First-principles data

| Crystal | Space group | Functional | Result |
|---|---|---|---|
| tetragonal Ca1 O2 Pd1 | P4/mmm | r2SCAN+rVV10 | density 5.93 g/cm³; energy above competing phases 168 meV/atom; cohesive energy 4.94 eV/atom; states at Fermi level 0.40 per eV per atom |
| monoclinic ordered TiGe$_{0.25}$Si$_{0.75}$ (014) surface | P2$_{1}$/m | r2SCAN | work function 4.41 eV |